Calculated properties

Compound  Symmetry  Theory  Result
Ba3 In2 Mg7  P2/m, monoclinic  r2SCAN meta-GGA  average net Bader charge per Ba atom 1.11 e; average net Bader charge per Mg atom 0.30 e; average net Bader charge per In atom -2.70 e
Ti2RuPdSb2  I-42d  r2SCAN meta-GGA  formation enthalpy -0.73 eV atom⁻¹